Ni2AuZn8 in C2/m by r2SCAN => average partial charge on nickel by Bader partitioning -0.31 e, average partial charge on gold by Bader partitioning -0.91 e, average partial charge on zinc by Bader partitioning 0.19 e